First-principles data

trigonal CdAs2O6 (No. 162) by DFT (r2SCAN) -> cadmium phonon band centre 122 cm⁻¹, arsenic phonon band centre 320 cm⁻¹, oxygen phonon band centre 515 cm⁻¹
tetragonal ordered FeSe0.5S0.5 (No. 99) by r2SCAN+rVV10 -> mean phonon frequency 201 cm⁻¹, Debye temp. (from avg. phonon frequency) 386 K, maximum phonon gap width Δω_max 17 cm⁻¹, E_ZPE 37.4 meV/atom, cV(298 K) 0.409 J/(g K)
monoclinic Ru2Ag3LiO6 (No. 12) by DFT (r2SCAN) -> mean phonon frequency 321 cm⁻¹, Debye temp. (from avg. phonon frequency) 616 K, maximum phonon gap width Δω_max 26 cm⁻¹, E_ZPE 59.7 meV/atom, cV(298 K) 0.379 J/(g K)
Ag2GaS3 (Cc) by DFT (r2SCAN) -> silver phonon band centre 80 cm⁻¹, gallium phonon band centre 170 cm⁻¹, sulfur phonon band centre 248 cm⁻¹
monoclinic SnBiBS4 (No. 4) by r2SCAN+rVV10 -> bismuth phonon band centre 77 cm⁻¹, tin phonon band centre 87 cm⁻¹, boron phonon band centre 643 cm⁻¹, sulfur phonon band centre 237 cm⁻¹
trigonal Ag2CaTe2 (No. 164) by r2SCAN+rVV10 -> silver phonon band centre 67 cm⁻¹, calcium phonon band centre 152 cm⁻¹, tellurium phonon band centre 101 cm⁻¹
tetragonal Pd2YB2C (No. 139) by DFT (r2SCAN) -> yttrium phonon band centre 121 cm⁻¹, palladium phonon band centre 161 cm⁻¹, boron phonon band centre 498 cm⁻¹, carbon phonon band centre 570 cm⁻¹
NH4Co(HCO2)Cl2 (C2/c) by r2SCAN+U+rVV10 -> nitrogen phonon band centre 614 cm⁻¹, hydrogen phonon band centre 1704 cm⁻¹, cobalt phonon band centre 174 cm⁻¹, carbon phonon band centre 913 cm⁻¹, oxygen phonon band centre 486 cm⁻¹, chlorine phonon band centre 167 cm⁻¹